Calculated properties

Calculations on WPtCuZn (F-43m) with GGA-PBEsol (remark: without LO-TO splitting) yield an ω<sub>max</sub>(Γ) of 181 cm-1.

Calculations on MgAcGeBr (R-3m) (at 1.5 GPa) with MACE-MPA-0+D3(BJ) (machine-learned potential) yield an average volume per atom of 28.2 Å3/atom.

With r²SCAN, we obtain for CdCN<sub>2</sub> (cadmium cyanamide) (I-4m2, tetragonal) a formation energy per atom of 0.02 eV/atom.

With r²SCAN, we obtain for Cu2TiAs2 (P-3m1) a formation energy per atom of -0.42 eV/atom.

Calculations on Ag<sub>2</sub>In (Cmcm, orthorhombic) (-0.75% biaxial strain in the (001) plane) with r²SCAN yield an average volume per atom of 18.8 Å3/atom.

Calculations on Ga<sub>2</sub>Al<sub>3</sub>N<sub>3</sub>P<sub>2</sub> (R3m, rhombohedral) with GGA-PBEsol (remark: without LO-TO splitting) yield an ω<sub>max</sub>(Γ) of 690 cm-1.

With B3PW91, we obtain for PbO2 (P42/mnm) (on the lattice of SnO2) a computed VBM–CBM gap of 1.58 eV. Experiment gives unstrained PbO2 (β, P42/mnm) an optical gap of 1.7 eV.

With BLYP+D3, we obtain for ordered Cs<sub>0.5</sub>K<sub>0.5</sub>Br (R-3m, rhombohedral) a computed min. direct gap of 4.116 eV.

With r2SCAN+D3(BJ), we obtain for Cs<sub>2</sub>GeF<sub>2</sub>Cl<sub>4</sub> (I4/mmm, tetragonal) an average high-frequency dielectric constant of 2.510, a polarization-averaged long-wavelength refractive index of 1.584 and a Δn (n<sub>e</sub> − n<sub>o</sub>) of -0.059.

Calculations on rhombohedral tungsten disulphide (-1.2% uniaxial strain along [1-100]) with SCAN+rVV10 yield a computed min. direct gap of 1.976 eV. When unstrained WS2 (3R, R3m) is measured, the smallest direct gap is 2.06 eV (77 K, A exciton transition energy, exciton binding not added).

Calculations on TiAlC<sub>2</sub> (P4/mmm, tetragonal) with HISS+SOC yield a computed VBM–CBM gap of 0.00 eV.

With GGA-PBEsol, we obtain for Mg<sub>2</sub>Pd<sub>3</sub>Si (R-3m, rhombohedral) an average volume per atom of 15.8 Å3/atom.